{"formula": "BeLiAs", "sg": "P6₃mc, hexagonal", "case": "(11-20)-oriented surface, film 5.8 angstroms in thickness", "xc": "DFT-HSE06", "mean distance to the nearest neighbour [Å]": 2.319, "distance between the film's outermost nuclei [Å]": 4.104, "shortest distance between two atoms [Å]": 2.212}
{"formula": "PtRhRu₃", "sg": "P3m1, trigonal", "xc": "PET-MAD-S 1.6 (machine-learned potential)", "shear modulus (Hill average) [GPa]": 122.2, "Young's modulus (Hill average) [GPa]": 318.6, "elastic constant C11 [GPa]": 451.6, "elastic constant C12 [GPa]": 189.4, "elastic constant C13 [GPa]": 166.2, "elastic constant C33 [GPa]": 486.9}